DFT results

When BaHfCl6 (R-3) is calculated with r2SCAN+rVV10, the volume is 29.4 Å³/atom.
We ran DFT-r2SCAN on SrBi3 (I4/mmm) and found that its density is 9.10 g/cm³, its energy above competing phases is 83 meV/atom, its cohesive energy is 2.61 eV/atom and its states at Fermi level is 0.53 per eV per atom.
When CsSrBiO3 (P-3m1) is calculated with DFT-r2SCAN, the energy of formation is -1.98 eV/atom.
When Zn2PO4 (P-1) is calculated with DFT-r2SCAN, the density is 3.68 g/cm³, the energy above competing phases is 55 meV/atom and the cohesive energy is 4.45 eV/atom.
We ran linear response in PBEsol on Mg2Cu3Zn (R-3m) and found that its electron-phonon coupling λ is 0.24.
We ran r2SCAN+rVV10 with independent particles and HSE06's gap, where absorption reaches 1 per μm on CuCdSbSe4 (I-4) and found that its photon energy at which absorption reaches 1 per μm is 0.98 eV.
When CsPbBiS3 (P3m1) is calculated with r2SCAN+rVV10, the lowest optical vibration at Γ is 30 cm⁻¹, the highest vibration at Γ, with the longitudinal shift is 258 cm⁻¹ and the mean frequency of the polar vibrations is 46 cm⁻¹.
We ran DFT-r2SCAN on LiBaYTe3 (Cmcm) and found that its energy of formation is -1.75 eV/atom.
When Na3Lu2(PO4)3 (C2/c) is calculated with r2SCAN, of the electrons alone, at long wavelengths, the refractive index is 1.605 and the birefringence is 0.026.
When Be(SCN)2 (C2) is calculated with DFT (LDA), the energy of formation is -0.15 eV/atom.
When TiReO5(CN) (Cm) is calculated with r2SCAN+rVV10, the energy of formation is -1.58 eV/atom.
When Sr3Mn4Hg2P6 (C2/m) is calculated with r2SCAN+rVV10, the density-of-states mass of the electrons is 1.23 mₑ, the electron mass in the lightest direction is 0.39 mₑ, the electron mass in the heaviest direction is 1.43 mₑ, the electrons' distance to the next band at their edge is 0.66 eV, the density-of-states mass of the holes is 2.47 mₑ and the hole mass in the lightest direction is 0.48 mₑ.